[SevenNet-0 (machine-learned potential)] Pb4 S1 Se3 (R-3m), [11-20] axis strained uniaxially by -1%: strain energy per atom = 0.348 meV per atom, uniaxial tensile stress (negative in compression) = -0.377 GPa
[r2SCAN meta-GGA] Nb4As3P (C2), +1.6% biaxial strain in the (010) plane, other dimensions held: strain energy per atom = 11.28 meV per atom, average in-plane stress (tensile positive) = 6.652 GPa